Relaxed structures from a DFT study of an adlayer of dmap on Al-terminated Ni2Al3(10-11)

They can include metastable forms and reference structures, such as a clean host or a free molecule. Learned potentials proposed many of the starting structures, and made any amorphous part.

A slab (Al60C25H60N5Ni30O5), relaxed in rev-vdW-DF2 with the first 50 atoms held:
185
Lattice="11.7163 0 0 -5.5533 10.3166 0 0 0 30" pbc="T T F"
Al 5.361 1.13 6
Al 1.908 3.193 6
Al -1.546 5.256 6
Al 6.716 7.32 6
Al 3.262 9.383 6
Al 2.685 0.572 6.107
Al 8.154 1.882 6.054
Al -0.769 2.635 6.107
Al 4.7 3.946 6.054
Al 7.493 4.698 6.107
Al 1.246 6.009 6.054
Al 4.039 6.762 6.107
Al -2.208 8.072 6.054
Al 0.585 8.825 6.107
Al 6.055 10.136 6.054
Ni 9.837 0.777 7.418
Ni 6.383 2.841 7.418
Ni 2.929 4.904 7.418
Ni -0.524 6.967 7.418
Ni -3.978 9.031 7.418
Ni 7.162 0.221 7.528
Ni 3.708 2.284 7.528
Ni 0.254 4.348 7.528
Ni -3.2 6.411 7.528
Ni 5.063 8.474 7.528
Al 2.598 0.427 8.839
Al -0.856 2.49 8.839
Al 7.407 4.553 8.839
Al 3.953 6.617 8.839
Al 0.499 8.68 8.839
Al 5.391 1.179 8.892
Al 8.184 1.932 8.946
Al 1.937 3.243 8.892
Al 4.73 3.995 8.946
Al -1.517 5.306 8.892
Al 1.276 6.059 8.946
Al 6.746 7.369 8.892
Al -2.178 8.122 8.946
Al 3.292 9.433 8.892
Al 6.085 10.185 8.946
Ni 7.074 0.074 10.257
Ni 3.62 2.138 10.257
Ni 0.166 4.201 10.257
Ni -3.287 6.264 10.257
Ni 4.975 8.328 10.257
Ni 0.945 1.582 10.366
Ni 9.207 3.645 10.366
Ni 5.753 5.708 10.366
Ni 2.299 7.771 10.366
Ni -1.155 9.835 10.366
Al 8.108 1.815 11.635
Al 1.208 5.954 11.617
Al -2.236 8.018 11.599
Al 1.958 3.322 11.683
Al 4.648 3.851 11.664
Al 7.433 4.581 11.748
Al -1.475 5.371 11.691
Al 3.984 6.696 11.749
Al 6.803 7.438 11.667
Al 6.011 10.059 11.693
Al 2.652 0.525 11.802
Al 5.412 1.229 11.772
Al -0.815 2.541 11.785
Al 0.545 8.746 11.773
Al 3.326 9.491 11.763
Ni 2.976 4.995 13.134
Ni 5.643 5.55 13.13
Ni 9.064 3.411 13.246
Ni -0.455 7.047 13.183
Ni -3.92 9.126 13.163
Ni -1.282 9.626 13.241
Ni 9.944 0.829 13.312
Ni 0.856 1.387 13.295
Ni 6.363 2.942 13.308
Ni 2.186 7.576 13.3
Al 7.897 1.44 14.322
Al 1.955 3.166 14.301
Al -1.522 5.209 14.308
Al 1.072 5.678 14.349
Al 6.595 7.375 14.261
Al -2.44 7.681 14.278
Al 3.438 9.252 14.423
Al 5.253 1.134 14.462
Al 4.568 3.965 14.615
Al 7.467 4.714 14.582
Al -0.862 2.607 14.677
Al 4 6.604 14.665
Al 0.541 8.775 14.671
Al 6.103 9.953 14.668
Al 2.6 0.381 14.837
O 4.074 1.007 15.938
O 4.212 5.309 16.063
O -4.268 10.242 16.192
O 7.46 4.684 16.373
O 0.317 8.876 16.406
H 8.161 2.418 16.599
H -2.215 4.938 16.607
H -3.012 7.666 16.645
H 2.582 3.216 16.719
H 9.374 0.517 16.834
H 4.93 2.699 16.771
N 10.249 2.443 16.886
H -2.039 9.142 16.941
H 11.148 0.534 17.042
H 1.029 6.336 16.97
C 4.231 1.89 17.084
C 8.622 4.46 17.118
H 6.347 6.59 17.087
C 8.895 2.953 17.231
H -0.717 6.57 17.218
C 10.217 1.027 17.321
H 4.848 7.563 17.285
C -2.888 8.543 17.308
H 6.671 8.715 17.338
H -0.42 4.22 17.382
C -4.162 9.372 17.369
H 2.164 1.696 17.525
C 2.912 2.487 17.479
H 0.532 2.73 17.474
C 4.568 5.44 17.47
C 0.277 6.798 17.632
H 2.619 8.41 17.641
C -0.45 3.165 17.677
H 5.153 4.543 17.74
C 5.409 6.685 17.65
C 0.463 8.307 17.671
H 2.479 5.033 17.778
H 5.911 0.813 17.85
C 4.931 1.14 18.227
H 1.816 9.882 18.212
H 8.712 2.63 18.273
C 3.298 5.505 18.337
H -2.609 8.164 18.302
H -0.342 8.712 18.317
C 1.791 8.771 18.282
H 10.084 0.97 18.418
H 3.01 3.007 18.442
H 8.328 6.171 18.402
H 4.362 0.222 18.464
H 0.831 0.821 18.501
C 8.492 5.094 18.502
H 3.011 6.56 18.499
H 0.372 6.341 18.628
H 5.637 6.86 18.71
C -4.253 10.169 18.696
H -0.675 3.086 18.759
H 7.632 4.657 19.034
H 2.323 0.06 19.077
H 7.141 2.221 19.117
H -2.317 4.932 19.107
N 5.092 1.981 19.417
H 4.096 8.763 19.508
N 3.396 4.803 19.624
H 7.451 7.585 19.573
H 1.35 4.345 19.673
N 2.038 8.323 19.654
N -5.063 9.532 19.74
C 6.439 2.066 19.942
H 5.441 5.112 20.013
H 3.107 1.839 20.123
C 3.241 8.948 20.176
C 2.119 4.801 20.319
H 0.066 7.856 20.265
C -4.421 8.363 20.327
H 3.135 10.053 20.287
H -0.336 1.049 20.371
H 6.765 1.163 20.504
C 4.139 1.704 20.474
C 4.463 5.277 20.486
H 6.519 2.927 20.627
H 1.772 5.818 20.599
C 0.919 8.478 20.571
H 4.374 6.357 20.746
H 0.561 9.524 20.667
C 0.192 0.181 20.792
H -3.433 8.608 20.785
H 4.234 0.669 20.878
H 6.647 7.945 21.112
H 2.2 4.194 21.235
H 3.48 8.531 21.168
H 1.108 0.551 21.308
H 4.3 2.405 21.307
H 4.447 4.705 21.427
H 5.706 10.032 21.548
H 1.236 8.141 21.571

A slab (Al60C25H60N5Ni30O5), relaxed in rev-vdW-DF2 with the first 50 atoms held:
185
Lattice="11.7163 0 0 -5.5533 10.3166 0 0 0 30" pbc="T T F"
Al 5.361 1.13 6
Al 1.908 3.193 6
Al -1.546 5.256 6
Al 6.716 7.32 6
Al 3.262 9.383 6
Al 2.685 0.572 6.107
Al 8.154 1.882 6.054
Al -0.769 2.635 6.107
Al 4.7 3.946 6.054
Al 7.493 4.698 6.107
Al 1.246 6.009 6.054
Al 4.039 6.762 6.107
Al -2.208 8.072 6.054
Al 0.585 8.825 6.107
Al 6.055 10.136 6.054
Ni 9.837 0.777 7.418
Ni 6.383 2.841 7.418
Ni 2.929 4.904 7.418
Ni -0.524 6.967 7.418
Ni -3.978 9.031 7.418
Ni 7.162 0.221 7.528
Ni 3.708 2.284 7.528
Ni 0.254 4.348 7.528
Ni -3.2 6.411 7.528
Ni 5.063 8.474 7.528
Al 2.598 0.427 8.839
Al -0.856 2.49 8.839
Al 7.407 4.553 8.839
Al 3.953 6.617 8.839
Al 0.499 8.68 8.839
Al 5.391 1.179 8.892
Al 8.184 1.932 8.946
Al 1.937 3.243 8.892
Al 4.73 3.995 8.946
Al -1.517 5.306 8.892
Al 1.276 6.059 8.946
Al 6.746 7.369 8.892
Al -2.178 8.122 8.946
Al 3.292 9.433 8.892
Al 6.085 10.185 8.946
Ni 7.074 0.074 10.257
Ni 3.62 2.138 10.257
Ni 0.166 4.201 10.257
Ni -3.287 6.264 10.257
Ni 4.975 8.328 10.257
Ni 0.945 1.582 10.366
Ni 9.207 3.645 10.366
Ni 5.753 5.708 10.366
Ni 2.299 7.771 10.366
Ni -1.155 9.835 10.366
Al 3.927 6.583 11.641
Al 2.611 0.448 11.694
Al 5.419 1.246 11.748
Al 8.097 1.778 11.749
Al -0.838 2.523 11.744
Al 4.642 3.845 11.711
Al 7.412 4.518 11.68
Al -1.499 5.394 11.674
Al 1.174 5.901 11.72
Al -2.281 7.984 11.698
Al 0.507 8.698 11.677
Al 3.342 9.495 11.707
Al 6.015 10.057 11.699
Al 1.974 3.304 11.754
Al 6.772 7.428 11.75
Ni 5.681 5.571 13.098
Ni 2.193 7.623 13.128
Ni -1.266 9.687 13.129
Ni 0.877 1.424 13.212
Ni -0.465 7.1 13.249
Ni 9.118 3.438 13.262
Ni -3.879 9.136 13.323
Ni 9.882 0.898 13.368
Ni 6.471 2.948 13.388
Ni 2.979 5.055 13.361
Al 7.639 4.886 14.347
Al -1.341 5.211 14.254
Al 4.18 7.013 14.271
Al 3.124 9.48 14.306
Al 2.759 0.666 14.435
Al 5.487 1.081 14.384
Al 1.761 3.36 14.443
Al 6.789 7.319 14.406
Al 0.586 8.886 14.416
Al -0.731 2.643 14.537
Al 4.696 3.984 14.604
Al 5.921 9.9 14.567
Al -2.224 7.918 14.708
Al 1.2 6.088 14.785
Al 8.1 1.823 14.93
O 4.101 1.287 15.674
O 0.388 2.995 16.029
O -2.048 7.987 16.493
O 1.344 6.207 16.55
H 1.577 1.465 16.724
O 7.915 1.74 16.734
N 4.834 4.176 16.732
H 4.78 6.27 16.74
N 5.865 10.005 16.707
H 10.333 1.467 16.762
H -2.553 5.025 16.806
H 6.708 5.123 16.838
H 4.775 8.216 16.832
H 3.781 9.691 16.846
H 6.791 3.334 16.925
H 3.158 5.504 16.864
H -3.734 9.729 16.855
H 5.615 1.599 17.003
C 4.513 1.653 17.018
C 0.679 2.026 17.049
H 3.028 3.199 17.045
H -0.928 5.71 16.977
H 1.907 8.807 17.036
C -0.478 1.058 17.235
C 6.221 4.216 17.235
C 4.208 5.438 17.179
H 6.985 8.31 17.151
C 4.711 9.239 17.21
H -3.64 6.948 17.293
C -4.666 9.39 17.316
C 4.07 3.066 17.363
C -1.935 5.703 17.415
C -2.551 7.096 17.47
H 0.011 7.373 17.613
C 1.029 6.959 17.709
H -1.315 9.946 17.667
H 9.774 3.186 17.861
C 1.962 8.13 17.905
C 3.99 0.642 18.015
H 2.995 7.781 18.034
H 2.901 0.714 18.119
C 8.294 1.631 18.1
H 8.953 0.758 18.214
H 11.03 0.953 18.315
H 1.65 3.532 18.288
H 6.201 4.285 18.339
H 4.276 5.508 18.283
H 4.718 9.244 18.318
C 0.949 2.704 18.386
H -1.883 5.291 18.431
H -4.663 9.596 18.401
H 4.113 3.205 18.462
C 9.029 2.866 18.597
H 6.617 0.395 18.721
H 0.284 5.236 18.702
H 0.016 3.105 18.803
H 8.335 3.7 18.761
H 1.665 8.697 18.799
H -2.804 8.758 18.849
H 6.34 2.151 18.852
H 2.034 5.433 18.851
C 1.067 5.975 18.893
C -2.362 7.742 18.858
H 4.427 0.802 19.009
C 7.084 1.36 19.011
H 7.099 6.275 19.015
H -1.281 7.873 19.036
H 1.355 1.976 19.108
H 9.526 2.675 19.56
C 7.393 6.774 19.947
N -2.883 6.974 19.992
H 6.823 7.732 20.023
N 0.866 6.517 20.245
H 9.27 0.405 20.29
H 2.742 7.495 20.305
N 7.414 1.406 20.438
H -0.879 5.395 20.629
H 2.349 9.66 20.747
H 7.085 6.134 20.79
C 8.332 0.361 20.863
C 2.136 6.804 20.903
H 5.539 2.196 20.964
H 5.641 0.412 21.139
C 0.117 5.564 21.063
H 2.736 5.876 21.061
C 6.207 1.368 21.247
H 0.646 4.586 21.156
C -2.517 7.64 21.234
H -1.429 7.796 21.264
H -3.012 8.636 21.334
H 8.582 0.505 21.925
H 1.956 7.266 21.886
H -0.013 5.968 22.078
H -2.816 7.024 22.096
H 6.468 1.485 22.31

A slab (Al60C30H72N6Ni30O6), relaxed in rev-vdW-DF2 with the first 50 atoms held:
204
Lattice="11.7163 0 0 -5.5533 10.3166 0 0 0 30" pbc="T T F"
Al 5.361 1.13 6
Al 1.908 3.193 6
Al -1.546 5.256 6
Al 6.716 7.32 6
Al 3.262 9.383 6
Al 2.685 0.572 6.107
Al 8.154 1.882 6.054
Al -0.769 2.635 6.107
Al 4.7 3.946 6.054
Al 7.493 4.698 6.107
Al 1.246 6.009 6.054
Al 4.039 6.762 6.107
Al -2.208 8.072 6.054
Al 0.585 8.825 6.107
Al 6.055 10.136 6.054
Ni 9.837 0.777 7.418
Ni 6.383 2.841 7.418
Ni 2.929 4.904 7.418
Ni -0.524 6.967 7.418
Ni -3.978 9.031 7.418
Ni 7.162 0.221 7.528
Ni 3.708 2.284 7.528
Ni 0.254 4.348 7.528
Ni -3.2 6.411 7.528
Ni 5.063 8.474 7.528
Al 2.598 0.427 8.839
Al -0.856 2.49 8.839
Al 7.407 4.553 8.839
Al 3.953 6.617 8.839
Al 0.499 8.68 8.839
Al 5.391 1.179 8.892
Al 8.184 1.932 8.946
Al 1.937 3.243 8.892
Al 4.73 3.995 8.946
Al -1.517 5.306 8.892
Al 1.276 6.059 8.946
Al 6.746 7.369 8.892
Al -2.178 8.122 8.946
Al 3.292 9.433 8.892
Al 6.085 10.185 8.946
Ni 7.074 0.074 10.257
Ni 3.62 2.138 10.257
Ni 0.166 4.201 10.257
Ni -3.287 6.264 10.257
Ni 4.975 8.328 10.257
Ni 0.945 1.582 10.366
Ni 9.207 3.645 10.366
Ni 5.753 5.708 10.366
Ni 2.299 7.771 10.366
Ni -1.155 9.835 10.366
Al 7.385 4.505 11.641
Al 1.172 5.983 11.633
Al -2.197 7.986 11.589
Al 8.119 1.792 11.658
Al -0.866 2.453 11.675
Al 1.941 3.342 11.672
Al 4.625 3.846 11.664
Al 3.958 6.703 11.735
Al 6.826 7.428 11.657
Al 5.986 10.038 11.692
Al 2.668 0.492 11.753
Al 5.411 1.231 11.787
Al 0.541 8.739 11.829
Al -1.51 5.303 11.877
Al 3.308 9.46 11.883
Ni 5.62 5.576 13.036
Ni 3.004 5.011 13.141
Ni -3.939 9.143 13.128
Ni 0.932 1.393 13.157
Ni -1.3 9.626 13.227
Ni 6.383 2.973 13.328
Ni 9.103 3.458 13.253
Ni -0.491 7.016 13.305
Ni 9.92 0.834 13.364
Ni 2.195 7.614 13.374
Al 7.553 4.974 14.244
Al 6.443 7.487 14.216
Al -2.537 7.642 14.205
Al 7.889 1.494 14.347
Al -0.586 2.778 14.296
Al 2.112 3.12 14.263
Al 1.047 5.572 14.29
Al 5.234 1.132 14.48
Al 4.654 4.01 14.619
Al 4.006 6.596 14.685
Al 0.48 8.797 14.748
Al 6.085 10.084 14.65
Al 2.57 0.357 14.804
Al -1.571 5.205 14.826
Al 3.404 9.291 14.787
O 3.967 1.013 15.93
O 4.378 5.299 16.087
O -4.421 10.303 16.133
H -3.431 7.697 16.232
H 8.972 1.738 16.377
H 1.246 6.285 16.355
O 0.285 8.849 16.517
O -1.65 5.173 16.605
O 3.474 9.228 16.573
H -0.707 2.536 16.691
H 4.796 2.705 16.727
H 7.015 4.686 16.723
H 6.73 6.45 16.818
H -2.301 8.983 16.804
H 2.639 3.573 16.933
H -0.859 7.173 16.894
H 7.426 1.006 16.976
C -3.214 8.412 17.044
C 4.075 1.926 17.06
H 1.901 1.963 17.122
C 8.479 1.216 17.218
H 6.373 8.805 17.246
C 6.514 5.486 17.3
C 1.169 6.78 17.344
C -0.013 7.727 17.34
C -4.38 9.354 17.252
C 2.749 2.59 17.421
C 5.021 5.273 17.401
H 8.941 3.698 17.514
H 2.09 7.363 17.463
C -0.683 3.17 17.599
H 0.294 3.676 17.626
C -1.798 4.202 17.617
C 3.626 10.235 17.56
H 10.264 0.128 17.695
H 4.818 4.275 17.815
H 5.628 0.663 17.922
H -3.003 7.789 17.913
H 8.515 1.88 18.088
H 1.096 5.967 18.079
H 4.722 7.3 18.111
H 6.609 3.016 18.224
H 3.302 6.239 18.224
C 4.737 1.226 18.256
H 6.951 5.485 18.308
C 4.391 6.28 18.371
H 0.657 0.708 18.494
H -0.776 2.493 18.459
H 2.69 2.756 18.508
H 2.339 0.188 18.635
H -1.174 9.008 18.58
C -4.254 10.132 18.567
H 4.038 0.48 18.655
C -0.579 8.102 18.732
H 1.977 9.5 18.704
H -2.59 5.69 18.933
C 3.038 9.724 18.888
C -1.793 4.932 18.973
H -0.835 5.472 19.037
H -1.3 7.303 18.971
H 3.546 8.778 19.148
N 5.009 2.202 19.303
C 6.342 2.783 19.263
H 7.228 7.37 19.301
H 10.659 0.928 19.647
H 2.021 7.296 19.587
H 7.13 2.12 19.668
H 3.919 4.037 19.721
H 6.329 3.729 19.824
N 4.753 5.975 19.764
N -4.633 9.426 19.796
H -2.962 8.078 19.923
N 0.23 8.352 19.936
N 8.655 0.386 19.979
C -4.06 8.1 20
H 0.051 3.482 20.239
N -1.977 4.09 20.166
H 5.258 7.984 20.201
C 3.887 4.947 20.331
H 0.738 6.306 20.343
C 1.188 7.318 20.29
H 2.833 5.287 20.426
C 9.988 0.644 20.465
H 7.812 4.864 20.541
C 4.642 1.783 20.642
H 3.556 1.617 20.703
C 4.772 7.12 20.667
H 0.865 0.968 20.797
H 1.276 10.085 20.767
C -0.73 3.893 20.896
H -1.415 9.3 20.851
C -4.312 10.262 20.947
H 5.161 0.868 20.977
H 3.761 7.432 20.993
H 7.395 7.764 21.014
H 4.865 10.075 20.973
H 2.332 0.011 21.131
C 7.819 0.065 21.119
C 8.737 4.624 21.08
C -0.672 8.522 21.067
H 9.947 1.472 21.184
H 4.244 4.697 21.342
H -0.348 4.841 21.335
H 1.594 7.545 21.286
H -1.224 7.587 21.316
H 4.898 2.581 21.354
H -2.634 5.548 21.601
H 5.333 6.848 21.578
H -0.885 3.189 21.727
H 2.684 9.551 21.737
H 7.739 0.949 21.774
H 8.497 3.873 21.851
H -4.782 9.848 21.852
H -0.103 8.823 21.961

A slab (Al60C30H72N6Ni30O6), relaxed in rev-vdW-DF2 with the first 50 atoms held:
204
Lattice="11.7163 0 0 -5.5533 10.3166 0 0 0 30" pbc="T T F"
Al 5.361 1.13 6
Al 1.908 3.193 6
Al -1.546 5.256 6
Al 6.716 7.32 6
Al 3.262 9.383 6
Al 2.685 0.572 6.107
Al 8.154 1.882 6.054
Al -0.769 2.635 6.107
Al 4.7 3.946 6.054
Al 7.493 4.698 6.107
Al 1.246 6.009 6.054
Al 4.039 6.762 6.107
Al -2.208 8.072 6.054
Al 0.585 8.825 6.107
Al 6.055 10.136 6.054
Ni 9.837 0.777 7.418
Ni 6.383 2.841 7.418
Ni 2.929 4.904 7.418
Ni -0.524 6.967 7.418
Ni -3.978 9.031 7.418
Ni 7.162 0.221 7.528
Ni 3.708 2.284 7.528
Ni 0.254 4.348 7.528
Ni -3.2 6.411 7.528
Ni 5.063 8.474 7.528
Al 2.598 0.427 8.839
Al -0.856 2.49 8.839
Al 7.407 4.553 8.839
Al 3.953 6.617 8.839
Al 0.499 8.68 8.839
Al 5.391 1.179 8.892
Al 8.184 1.932 8.946
Al 1.937 3.243 8.892
Al 4.73 3.995 8.946
Al -1.517 5.306 8.892
Al 1.276 6.059 8.946
Al 6.746 7.369 8.892
Al -2.178 8.122 8.946
Al 3.292 9.433 8.892
Al 6.085 10.185 8.946
Ni 7.074 0.074 10.257
Ni 3.62 2.138 10.257
Ni 0.166 4.201 10.257
Ni -3.287 6.264 10.257
Ni 4.975 8.328 10.257
Ni 0.945 1.582 10.366
Ni 9.207 3.645 10.366
Ni 5.753 5.708 10.366
Ni 2.299 7.771 10.366
Ni -1.155 9.835 10.366
Al 8.127 1.809 11.643
Al 1.163 5.98 11.614
Al -2.21 7.987 11.606
Al -0.842 2.475 11.695
Al 1.941 3.334 11.677
Al 4.632 3.845 11.665
Al 7.397 4.524 11.663
Al 3.957 6.692 11.723
Al 6.83 7.432 11.669
Al 6 10.04 11.714
Al 2.656 0.495 11.784
Al 5.413 1.238 11.763
Al 0.538 8.736 11.812
Al 3.321 9.48 11.806
Al -1.516 5.302 11.876
Ni 5.63 5.583 13.037
Ni 2.999 5.007 13.139
Ni -3.962 9.159 13.205
Ni -1.286 9.612 13.227
Ni 9.96 0.834 13.297
Ni 0.91 1.358 13.259
Ni 6.394 2.959 13.341
Ni 9.102 3.472 13.257
Ni -0.518 7.015 13.289
Ni 2.187 7.595 13.314
Al 6.436 7.501 14.235
Al 7.966 1.496 14.327
Al 2.074 3.137 14.275
Al 7.538 4.949 14.294
Al 1.031 5.583 14.256
Al -2.538 7.671 14.26
Al 5.326 1.083 14.421
Al -0.631 2.757 14.352
Al 4.652 4.045 14.609
Al 3.479 9.29 14.56
Al 3.995 6.618 14.658
Al 0.511 8.735 14.712
Al 2.625 0.382 14.818
Al -1.568 5.229 14.851
Al 6.067 10.118 14.955
O 4.077 1.096 15.844
O 4.289 5.36 16.105
O 1.348 0.031 16.243
O 4.653 9.623 16.207
H 1.28 6.231 16.335
H 4.907 2.844 16.503
O 0.384 8.805 16.48
H 8.438 1.614 16.614
O -1.601 5.335 16.631
H -3.035 7.775 16.613
H 6.947 6.041 16.713
H 2.206 10.258 16.765
C 4.259 2.041 16.928
H -0.052 3.176 16.928
H 2.788 3.644 16.924
H -1.946 9.178 16.917
H 2.1 2.024 17.116
H 5.785 7.339 17.134
H 2.439 7.362 17.081
C 8.441 0.683 17.211
C 1.49 6.828 17.241
C -2.82 8.621 17.292
C 9.829 0.112 17.368
C 2.947 2.659 17.389
C 4.981 5.368 17.396
C 6.143 6.334 17.409
H 5.883 0.763 17.486
H 10.575 0.924 17.453
H 6.919 3.084 17.488
H 9.292 3.652 17.531
H 5.346 4.35 17.529
H -0.585 7.244 17.453
C 0.368 7.802 17.49
H 6.771 8.929 17.545
C -4.028 9.527 17.45
C -1.642 4.424 17.71
C -0.302 3.71 17.862
C 5.109 1.36 18.002
H 0.506 4.434 18.041
H 1.607 6.104 18.045
H 8.034 0.918 18.198
H -2.52 8.164 18.242
H 6.578 6.373 18.418
H 4.471 0.64 18.534
H 1.007 1.005 18.525
H 2.941 2.789 18.48
H 3.149 5.032 18.492
H 3.685 8.681 18.474
C 6.814 3.055 18.583
C 4.058 5.632 18.607
H 3.756 6.69 18.615
C 1.642 0.119 18.687
H -0.309 2.975 18.678
H -3.024 5.703 18.695
C 4.303 9.578 18.654
H 2.686 0.483 18.751
H -0.282 9.307 18.827
C 0.469 8.511 18.855
H 1.462 9.01 18.943
H 5.335 9.249 18.876
N 5.627 2.299 18.985
H 7.739 2.635 19.004
H 6.728 4.084 18.954
C -2.064 5.232 18.96
H -1.342 6.058 19.125
H 9.695 1.952 19.194
H -4.146 7.804 19.592
H 1.056 5.8 19.816
N 3.723 10.29 19.805
N 4.707 5.279 19.887
C 9.853 1.284 20.045
N -4.319 9.872 19.981
H 3.768 3.412 20.123
H 5.458 7.24 20.123
N 0.165 7.716 20.054
N -2.271 4.45 20.192
H 2.207 7.101 20.212
H 6.64 0.933 20.295
H 10.936 1.24 20.271
C 5.846 1.71 20.297
C -3.8 8.555 20.312
H 7.451 5.094 20.428
C 1.181 6.728 20.39
H -2.691 8.504 20.353
H -0.219 3.984 20.454
H 4.913 1.265 20.677
C 3.935 4.335 20.687
C 5.05 6.419 20.724
H 1.191 1.501 20.796
H 9.338 1.743 20.902
H 3.262 8.558 20.89
C 1.587 0.501 21.031
H 6.151 2.502 21
C -1.087 4.327 21.03
H 2.96 4.755 21.022
C 8.371 4.983 21.014
H -0.838 9.328 20.96
C 3.779 9.512 21.027
H 2.69 0.601 21.156
C -0.061 8.59 21.2
H 4.175 6.805 21.285
H -4.184 8.268 21.303
H 4.82 9.305 21.363
H -0.822 5.292 21.516
H -3.089 5.972 21.464
H 5.807 6.126 21.469
H 1.1 6.459 21.453
H 0.848 9.149 21.513
H 4.508 4.076 21.591
H -1.276 3.593 21.831
H 8.162 4.288 21.846
H 3.265 10.066 21.829
H 1.16 0.174 21.991
H -0.411 7.993 22.057

A slab (Al60C30H72N6Ni30O6), relaxed in rev-vdW-DF2 with the first 50 atoms held:
204
Lattice="11.7163 0 0 -5.5533 10.3166 0 0 0 30" pbc="T T F"
Al 5.361 1.13 6
Al 1.908 3.193 6
Al -1.546 5.256 6
Al 6.716 7.32 6
Al 3.262 9.383 6
Al 2.685 0.572 6.107
Al 8.154 1.882 6.054
Al -0.769 2.635 6.107
Al 4.7 3.946 6.054
Al 7.493 4.698 6.107
Al 1.246 6.009 6.054
Al 4.039 6.762 6.107
Al -2.208 8.072 6.054
Al 0.585 8.825 6.107
Al 6.055 10.136 6.054
Ni 9.837 0.777 7.418
Ni 6.383 2.841 7.418
Ni 2.929 4.904 7.418
Ni -0.524 6.967 7.418
Ni -3.978 9.031 7.418
Ni 7.162 0.221 7.528
Ni 3.708 2.284 7.528
Ni 0.254 4.348 7.528
Ni -3.2 6.411 7.528
Ni 5.063 8.474 7.528
Al 2.598 0.427 8.839
Al -0.856 2.49 8.839
Al 7.407 4.553 8.839
Al 3.953 6.617 8.839
Al 0.499 8.68 8.839
Al 5.391 1.179 8.892
Al 8.184 1.932 8.946
Al 1.937 3.243 8.892
Al 4.73 3.995 8.946
Al -1.517 5.306 8.892
Al 1.276 6.059 8.946
Al 6.746 7.369 8.892
Al -2.178 8.122 8.946
Al 3.292 9.433 8.892
Al 6.085 10.185 8.946
Ni 7.074 0.074 10.257
Ni 3.62 2.138 10.257
Ni 0.166 4.201 10.257
Ni -3.287 6.264 10.257
Ni 4.975 8.328 10.257
Ni 0.945 1.582 10.366
Ni 9.207 3.645 10.366
Ni 5.753 5.708 10.366
Ni 2.299 7.771 10.366
Ni -1.155 9.835 10.366
Al 8.114 1.795 11.631
Al 1.22 5.979 11.61
Al -2.237 8.014 11.594
Al 1.955 3.331 11.667
Al 4.643 3.849 11.652
Al 7.431 4.575 11.734
Al -1.466 5.365 11.675
Al 6.806 7.441 11.653
Al 5.983 10.058 11.711
Al 2.643 0.529 11.794
Al 5.406 1.226 11.77
Al -0.826 2.502 11.771
Al 3.978 6.696 11.754
Al 0.558 8.76 11.79
Al 3.308 9.458 11.93
Ni 2.979 4.997 13.125
Ni 5.648 5.534 13.104
Ni -0.47 7.056 13.14
Ni -3.925 9.121 13.143
Ni 9.079 3.43 13.188
Ni -1.291 9.644 13.205
Ni 0.871 1.373 13.294
Ni 6.358 2.924 13.271
Ni 9.951 0.816 13.429
Ni 2.179 7.617 13.416
Al 6.575 7.364 14.233
Al 7.899 1.461 14.299
Al 2.033 3.125 14.264
Al -1.626 5.295 14.274
Al 1.008 5.597 14.266
Al -2.427 7.749 14.292
Al 5.253 1.125 14.472
Al -0.756 2.773 14.568
Al 4.588 3.964 14.6
Al 7.462 4.65 14.566
Al 4.009 6.592 14.653
Al 0.398 8.72 14.727
Al 6.109 9.93 14.677
Al 2.601 0.309 14.869
Al 3.394 9.294 14.934
O 4.048 0.996 15.936
O 4.207 5.266 16.055
O -4.289 10.118 16.183
O 7.371 4.382 16.32
H 8.634 2.317 16.43
H 1.186 6.057 16.418
O -0.24 8.551 16.408
H -3.662 7.488 16.552
H 10.599 0.824 16.724
N -1.104 2.93 16.699
H 2.895 3.499 16.744
H 0.47 1.584 16.828
H 6.439 6.505 16.829
O 3.648 9.187 16.751
H 5.05 2.446 17.009
H -0.638 4.963 17.038
H -2.561 5.15 16.993
H 7.388 1.031 17.07
C 9.187 2.968 17.125
H 0.738 3.855 17.091
H -1.023 6.807 17.135
C -0.558 1.656 17.168
C 4.165 1.792 17.16
H 2.06 1.994 17.156
C 8.449 4.319 17.214
H 1.967 7.444 17.203
H 4.971 7.489 17.208
H -2.419 8.599 17.158
C 1.122 6.746 17.283
C -0.175 7.499 17.35
C 2.926 2.614 17.391
C -0.315 3.975 17.368
C 4.725 5.381 17.424
C -3.422 8.193 17.36
C -4.406 9.344 17.432
H 1.199 9.738 17.361
C 5.577 6.614 17.493
H 6.265 8.998 17.462
H 5.327 4.478 17.6
C 7.43 0.18 17.764
C 3.248 9.911 17.912
H 2.704 4.995 17.995
H 5.363 0.316 18.116
H 9.518 0.403 18.096
H 9.15 2.48 18.114
H 3.661 0.039 18.197
H 1.211 6.143 18.19
C 4.417 0.815 18.303
H -0.606 1.594 18.27
H -3.388 7.63 18.305
H 2.881 2.908 18.449
C 3.575 5.477 18.436
H 1.512 0.908 18.497
H -0.421 3.885 18.466
H 5.939 6.781 18.516
C 7.917 4.461 18.641
H 3.326 6.543 18.563
H 7.069 0.508 18.742
C -4.134 10.162 18.725
H 7.111 3.732 18.773
H 7.524 5.467 18.822
H -1.668 5.793 18.847
C -0.343 8.025 18.804
H -1.296 8.574 18.882
H 0.467 8.737 19.01
H 2.701 8.155 19.076
H -3.157 9.848 19.121
H 5.329 3.158 19.169
C 3.33 9.051 19.187
H 4.382 8.724 19.307
H 8.686 4.24 19.393
N 4.326 1.385 19.657
N 3.785 4.846 19.739
H 8.529 1.459 19.814
N -0.259 6.98 19.831
N -5.089 10.04 19.837
H 6.385 1.899 19.918
C 5.376 2.359 19.91
H 1.798 4.161 19.852
C -1.427 6.133 19.856
H 6.605 7.93 19.854
H 5.784 5.401 20.131
H 0.496 1.786 20.311
H -2.326 6.657 20.264
N 2.839 9.741 20.398
C 2.526 4.723 20.459
H -1.244 5.249 20.491
C 6.823 8.768 20.526
C 8.894 0.781 20.597
H 9.996 0.831 20.61
C 4.781 5.505 20.567
H -1.84 9.878 20.553
C 4.437 0.372 20.699
H 2.061 5.702 20.705
H 4.576 6.586 20.714
H -0.1 10.245 20.747
C 0.73 0.816 20.78
H 5.213 2.82 20.895
H -3.848 8.649 20.896
H 1.789 0.85 21.107
H 0.767 8.26 21.14
C -0.028 7.508 21.166
H 2.693 4.166 21.395
H 2.804 7.907 21.432
H 6.146 8.696 21.388
H 8.511 1.158 21.559
H 4.803 5.028 21.559
H -0.938 7.979 21.602
C 3.115 8.949 21.587
H 0.097 0.699 21.672
H 4.228 0.84 21.676
H 0.27 6.688 21.841
H 4.193 8.936 21.858
H 2.558 9.356 22.447
